Simulation summary

corundum (Al2O3), Cu interstitial neighboring a Ca-on-Al substitution (Cu_i–Ca_Al), charge +2, spin 1, about C1 symmetry, nucleus: O with 1 Cu at 1.92 Å and 4 Al at 1.93 to 2.13 Å, 1.92 Å from the atom with the most spin / PBEsol on HSE06 geometries / a_iso(¹⁷O): -15.0 MHz / axial component of the ¹⁷O hyperfine tensor, (A∥ − A_iso)/2: -14.2 MHz / eQV_zz/h at the ¹⁷O nucleus: -3.28 MHz / spin-up minus spin-down electron count in the atom's Voronoi cell: 0.161 electrons
baddeleyite-type HfO2, Nb-on-Hf substitution neighboring a La-on-Hf substitution (NbHf–LaHf), charge -1, spin 1/2, about C1 symmetry, nucleus: O with 3 Hf at 2.07 to 2.32 Å, 1 Nb at 2.27 Å and 1 O at 2.37 Å, 2.27 Å from the atom with the most spin / r2SCAN on HSE06 geometries (remark: in a test radical the isotropic part was over 25% off the all-electron value) / a_iso(¹⁷O): -2.83 MHz / axial component of the ¹⁷O hyperfine tensor, (A∥ − A_iso)/2: -2.99 MHz
HfZrO4 [Pc], F on O's site next to Sc on Hf's site, polar orthorhombic phase, Hf and Zr in alternate (001) planes, charge -1, spin 1/2, on the O site with 2 Hf and 1 Zr at a mean 2.11 Å, about C1 symmetry, nucleus: O with 2 Hf at 2.13 to 2.27 Å and 2 Zr at 2.14 to 2.17 Å, 2.17 Å from the atom with the most spin / PBEsol on HSE06 geometries / a_iso(¹⁷O): -3.65 MHz / axial component of the ¹⁷O hyperfine tensor, (A∥ − A_iso)/2: -4.24 MHz / eQV_zz/h at the ¹⁷O nucleus: 1.09 MHz / spin-up minus spin-down electron count in the atom's Voronoi cell: 0.059 electrons
anatase (TiO2), Mn-on-Ti substitution (MnTi), charge +1, spin 2, about Cs symmetry, nucleus: O with 1 Mn at 1.88 Å and 2 Ti at 1.95 to 2.02 Å, 1.88 Å from the atom with the most spin, mean of 2 alike / DD-PBE0 on HSE06 geometries (remark: a lower, rearranged state exists; a state with opposed spins is lower; the ground state is unsure) / a_iso(¹⁷O): -2.91 MHz / axial component of the ¹⁷O hyperfine tensor, (A∥ − A_iso)/2: -4.04 MHz / eQV_zz/h at the ¹⁷O nucleus: -3.39 MHz / spin-up minus spin-down electron count in the atom's Voronoi cell: 0.097 electrons
beta-Ga2O3 [C2/m], Li on Ga's site, charge +1, spin 3/2, on the Ga site with 4 O at a mean 1.84 Å, about Cs symmetry, nucleus: O with 2 Ga at 1.89 to 2.01 Å and 1 Li at 1.92 Å, 2.98 Å from the atom with the most spin, mean of 2 alike / r2SCAN on HSE06 geometries (remark: the ground state is unsure; in a test radical the isotropic part was over 25% off the all-electron value) / a_iso(¹⁷O): -34.1 MHz / axial component of the ¹⁷O hyperfine tensor, (A∥ − A_iso)/2: -38.2 MHz
A-type La2O3, Ti-on-La substitution (TiLa), charge +2, spin 1/2, about Cs symmetry, nucleus: O with 4 La at 2.37 to 2.44 Å, 2.96 Å from the atom with the most spin, mean of 2 alike / PBEsol on HSE06 geometries / a_iso(¹⁷O): -2.20 MHz / axial component of the ¹⁷O hyperfine tensor, (A∥ − A_iso)/2: -7.15 MHz / eQV_zz/h at the ¹⁷O nucleus: -1.01 MHz / spin-up minus spin-down electron count in the atom's Voronoi cell: 0.045 electrons
m-ZrO2, Bi-on-Zr substitution (BiZr), charge 0, spin 1/2, about C1 symmetry, nucleus: O with 2 Zr at 2.03 to 2.14 Å and 1 Bi at 2.13 Å, 2.13 Å from the atom with the most spin / DD-PBE0 on HSE06 geometries (remark: this charge is never the stable one) / a_iso(¹⁷O): -40.2 MHz / axial component of the ¹⁷O hyperfine tensor, (A∥ − A_iso)/2: -19.3 MHz / eQV_zz/h at the ¹⁷O nucleus: -3.43 MHz / spin-up minus spin-down electron count in the atom's Voronoi cell: 0.112 electrons
zircon (ZrSiO4), O vacancy neighboring a La-on-Zr substitution (VO–LaZr), charge 0, spin 1/2, about Cs symmetry, nucleus: O with 1 Si at 1.61 Å and 2 Zr at 2.22 to 2.26 Å, 1.61 Å from the atom with the most spin / r2SCAN on HSE06 geometries (remark: this charge is never the stable one; in a test radical the isotropic part was over 25% off the all-electron value) / a_iso(¹⁷O): -58.0 MHz / axial component of the ¹⁷O hyperfine tensor, (A∥ − A_iso)/2: -14.4 MHz
cubic MgO [Fm-3m], Ga-on-Mg substitution (GaMg), charge 0, spin 1/2, about Oh symmetry, nucleus: O with 6 Mg at 2.10 to 2.11 Å, 4.71 Å from the atom with the most spin, mean of 24 alike / DD-PBE0 on HSE06 geometries (remark: this charge is never the stable one) / a_iso(¹⁷O): -4.35 MHz / axial component of the ¹⁷O hyperfine tensor, (A∥ − A_iso)/2: -0.22 MHz / eQV_zz/h at the ¹⁷O nucleus: 0.13 MHz / spin-up minus spin-down electron count in the atom's Voronoi cell: 0.002 electrons
alpha-quartz GeO2, Y-on-Ge substitution neighboring a F-on-O substitution (YGe–FO), charge -1, spin 1/2, about C1 symmetry, nucleus: O with 2 Ge at 1.74 to 1.79 Å, 1.79 Å from the atom with the most spin / PBEsol on HSE06 geometries (remark: this charge is never the stable one) / a_iso(¹⁷O): -85.7 MHz / axial component of the ¹⁷O hyperfine tensor, (A∥ − A_iso)/2: -23.2 MHz / eQV_zz/h at the ¹⁷O nucleus: -6.54 MHz / spin-up minus spin-down electron count in the atom's Voronoi cell: 0.148 electrons
α-quartz SiO2 [P3221], Al on Si's site next to S on O's site, charge +2, spin 1/2, about C1 symmetry, nucleus: O with 1 Si at 1.61 Å and 1 Al at 1.68 Å, 2.82 Å from the atom with the most spin / r2SCAN on HSE06 geometries (remark: in a test radical the isotropic part was over 25% off the all-electron value) / a_iso(¹⁷O): -16.3 MHz / axial component of the ¹⁷O hyperfine tensor, (A∥ − A_iso)/2: -6.38 MHz
cubic Y2O3, N-on-O substitution neighboring a N-on-O substitution (NO–NO), charge -1, spin 1/2, about C2 symmetry, nucleus: O with 4 Y at 2.25 to 2.37 Å, 2.97 Å from the atom with the most spin, mean of 2 alike / DD-PBE0 on HSE06 geometries (remark: this charge is never the stable one) / a_iso(¹⁷O): -1.22 MHz / axial component of the ¹⁷O hyperfine tensor, (A∥ − A_iso)/2: -1.28 MHz / eQV_zz/h at the ¹⁷O nucleus: -0.68 MHz / spin-up minus spin-down electron count in the atom's Voronoi cell: 0.007 electrons